With RPBE, we obtain for the (201) surface of AgSn3Se4 in Cmmm a work function of 4.46 eV. With r²SCAN, we obtain for the Th4Ge3N2(20-3) surface in C2/m a work function of 3.59 eV. Calculations on the Mn3Ga4(101) surface in C2/m with r²SCAN yield a work function of 4.39 eV. With r²SCAN, we obtain for the B2 ScCu(211) surface a work function of 3.28 eV.